Computed values

[HSE06] RbO3(010) slab (P21/c, no. 14), 11.3 Å thick (remark: doubtful: this k-mesh is coarse for a metal): ionization potential = 4.58 eV